DFT results

- Ca<sub>5</sub>In<sub>2</sub>N<sub>4</sub> (Cmce, No. 64): r2SCAN meta-GGA shear modulus 48.2 GPa, Young's modulus 118 GPa, Poisson ratio 0.23, density 3.88 g/cm³, hydrostatic bulk modulus 71.6 GPa, universal anisotropy index 0.10
- NdZnSn (P63/mmc): r2SCAN meta-GGA shear modulus 47.7 GPa, Young's modulus 116 GPa, Poisson ratio 0.21, density 7.33 g/cm³, hydrostatic bulk modulus 65.4 GPa, universal anisotropy index 0.50